First-principles data

[r2SCAN+D4] NaAg2Cl3 (space group I4/mmm): ΔH_f = -1.15 eV per atom
[r2SCAN] Mg3CdTa2Pd18 (space group I4mm): ΔH_f = -0.49 eV per atom
[MS1] triclinic HgZn4SeTe4 (space group P1, no. 1) (remark: doubtful: it includes the strain energy of another functional's geometry): ΔH_f = -0.43 eV per atom
[vdW-DF3-opt2] orthorhombic SnRh2 (space group Pnma, no. 62) (remark: doubtful: it includes the strain energy of another functional's geometry): ΔH_f = -0.34 eV per atom
[WC] tetragonal TiZrSi (space group P4/nmm, no. 129) (remark: doubtful: it includes the strain energy of another functional's geometry): ΔH_f = -0.83 eV per atom
[PBEsol] monoclinic Y4N2STe2 (space group C2/m, no. 12): ΔH_f = -1.75 eV per atom
[PBEsol] Cu8Sn3 (space group C2/m): ΔH_f = 0.05 eV per atom
[PBEsol] tetragonal FeMn4Ti5 (space group P4/mmm, no. 123): ΔH_f = -0.32 eV per atom